DFT (PBEsol) predicts that rhombohedral MnCoNi2 (R3m) has a heat of formation of 0.07 eV/atom. DFT (PBE) predicts that Tl2CdTiTe4 (I-42m) has a heat of formation of -0.44 eV/atom. PET-OMat-S (machine-learned potential) predicts that rhombohedral VHfCN (R3m) has a heat of formation of -1.05 eV/atom. PBE+D3(BJ) predicts that a 2D form of BiSbI6 has a heat of formation of -0.65 eV/atom. DFT (PBEsol) predicts that rhombohedral Hf2Zr2C3N (R3m) (remark: doubtful: it includes the strain energy of another functional's geometry) has a heat of formation of -1.26 eV/atom. AM05 gives orthorhombic TiWAs2 (Imm2) (remark: doubtful: it includes the strain energy of another functional's geometry) a heat of formation of -0.50 eV/atom. DFT (LDA) gives Sr2BiTaO6 (R-3) a heat of formation of -2.92 eV/atom. DFT (PBE) gives cubic Fe5Ni3 (Im-3m) a heat of formation of 0.05 eV/atom.